{"formula": "Ge4Se3S", "sg": "P-1", "case": "Sc on Ge's site, an ordered alloy, on the 2i site with 1 S + 2 Se neighbours at a mean 2.53 Å", "xc": "r2SCAN+rVV10", "distance from the Sc atom to its nearest neighbour, S (charge +1) [Å]": 2.53, "displacement of the Sc atom from the lattice site (charge +1) [Å]": 0.33}